DFT results

orthorhombic calcium plumbate (Pbam, no. 55) by r²SCAN => band gap pressure coefficient 22.9 meV/GPa, computed band-gap deformation potential dE_g/d ln V -2.68 eV, computed rate of change of the minimum vertical gap with the natural logarithm of volume -3.61 eV, bulk modulus B 117 GPa
triclinic C6H9Br2IN2 (P-1, no. 2) by r2SCAN+rVV10 => band gap pressure coefficient -72.4 meV/GPa, computed band-gap deformation potential dE_g/d ln V 0.86 eV, computed rate of change of the minimum vertical gap with the natural logarithm of volume 0.50 eV, bulk modulus B 11.9 GPa
triclinic Sb8Se9S3 (P-1, no. 2) by r2SCAN+rVV10 => band gap pressure coefficient -25.8 meV/GPa, computed band-gap deformation potential dE_g/d ln V 0.61 eV, computed rate of change of the minimum vertical gap with the natural logarithm of volume 0.74 eV, bulk modulus B 23.7 GPa
Mg2MnSc2S6 (C2/m) by r²SCAN => band gap pressure coefficient -42.9 meV/GPa, computed band-gap deformation potential dE_g/d ln V 2.85 eV, computed rate of change of the minimum vertical gap with the natural logarithm of volume 3.08 eV, logarithmic volume derivative of the magnetic moment 0.06, bulk modulus B 66.6 GPa